Computed values

Q: What does PBEsol give for a neutral Mg monovacancy (V$_\text{Mg}$) in tetragonal Al$_{3}$MgRh$_{4}$ (space group #123) (32-atom cell, from the pure elements)?
A: The formation energy is 2.71 eV.

Q: What does HSE06+D3(BJ) give for a neutral Zn self-interstitial (Zn$_\text{i}$) in rhombohedral N$_{2}$SiZn (space group #160) (28-atom cell, from the pure elements) (remark: doubtful: it includes the strain energy of another functional's geometry)?
A: The formation energy is 5.20 eV.

Q: What does PET-MAD-S 1.6 (machine-learned potential) give for a neutral Ga monovacancy (V$_\text{Ga}$) (site 2 of 2) in monoclinic B$_{2}$Ga$_{2}$InSb$_{5}$ (space group #8) (30-atom cell, from the pure elements)?
A: The formation energy is 1.81 eV.

Task: estimate the AM05 result for the neutral B interstitial (B$_\text{i}$) in monoclinic HfMo$_{2}$N$_{2}$Ti (space group #6) (24-atom cell, from the pure elements) (remark: doubtful: it includes the strain energy of another functional's geometry).
Answer: formation energy 0.32 eV

Task: estimate the PBEsol result for a neutral Ta vacancy (next to 4 C and 2 N) in Ta4WC2N3 (space group Cm) (30-atom cell, from the pure elements).
Answer: formation energy 5.53 eV

Q: What does r2SCAN give for a neutral Al-on-Ga antisite (Al$_\text{Ga}$) (site 1 of 2) in monoclinic AlGa$_{2}$P$_{3}$ (space group #9) (48-atom cell, from the pure elements)?
A: The formation energy is -0.44 eV.

Q: What does PBEsol give for a neutral Se monovacancy (V$_\text{Se}$) (next to 1 Bi and 2 In) in monoclinic Bi$_{2}$ClInSe$_{4}$ (space group #12) (24-atom cell, from the pure elements)?
A: The formation energy is 2.05 eV.

Task: estimate the PBEsol result for a neutral Ag vacancy (8-fold site) in Mg5Ag4Cu (space group P4/mmm) (40-atom cell, from the pure elements).
Answer: formation energy 0.87 eV